Calculated properties

| compound | space group | method | result |
|---|---|---|---|
| Co$_3$Mn | I4/mmm, #139 | r2SCAN | field gradient Vzz (Mn) 0.71 ×10²¹ V/m²; field gradient's asymmetry (Mn) 0.00; quadrupole coupling size (Mn) 5.66 MHz; highest NQR line (Mn) 1.70 MHz |
| Cu$_5$Rh$_6$Sb | Cmmm, #65 | r2SCAN | states at the Fermi level 1.04 per eV per atom |